{"formula": "tetragonal In4SnBi4 (110) surface", "sg": "#87", "xc": "r2SCAN+rVV10", "work function [eV]": 4.09}
{"formula": "orthorhombic Ho3Ga5 (113) surface", "sg": "#63", "xc": "DFT (r2SCAN)", "work function [eV]": 3.86}
{"formula": "AgIrTe4", "sg": "P2/m", "xc": "r2SCAN+rVV10", "formation enthalpy [eV per atom]": -0.18}
{"formula": "triclinic SnSb3S3Br5", "sg": "#1", "xc": "r2SCAN+rVV10", "volume per atom [Å³/atom]": 28.1}
{"formula": "monoclinic Tl2InCr2HfSe8", "sg": "#12", "xc": "DFT (r2SCAN)", "shear modulus μ [GPa]": 13, "Young modulus [GPa]": 34}
{"formula": "cubic Ca2Ru2O7", "sg": "#227", "xc": "hybrid DFT (HSE06)", "calculated minimum vertical gap between the valence and conduction bands [eV]": 0.85}
{"formula": "cubic Mn3ZnC", "sg": "#221", "xc": "DFT (r2SCAN)", "volume per atom [Å³/atom]": 12.5}
{"formula": "rhombohedral CaIn2Te2Se2", "sg": "#166", "xc": "HSE06+D3", "calculated E_g [eV]": 1.75}
{"formula": "HfZr3N4", "sg": "Pm-3m", "xc": "RPA on RPBE's orbitals, for r2SCAN's lowest face", "surface formation energy calculated within the random-phase approximation (RPA) [J/m^2]": 1.93}
{"formula": "monoclinic Li4ScHf2N5", "sg": "#11", "xc": "DFT (r2SCAN)", "formation enthalpy [eV per atom]": -1.49}
{"formula": "rhombohedral RbSbO3", "sg": "#148", "xc": "PBE0", "volume per atom [Å³/atom]": 16.7}
{"formula": "trigonal HgSb2O6", "sg": "#162", "xc": "r2SCAN+D4", "shear modulus μ [GPa]": 36, "Young modulus [GPa]": 99}